Simulation summary

an O vacancy with added F near the interface of amorphous SiO2 on amorphous InGaZnO4, 0.8 Å into the amorphous InGaZnO4 from interface 1 by HSE (remark: one site in one model; a lower structure may be missing; not checked against measurements) => E_bind (> 0 if bound) relative to interstitial F 3.8 Å into amorphous SiO₂, E_F at VBM (a-InGaZnO₄) 2.86 eV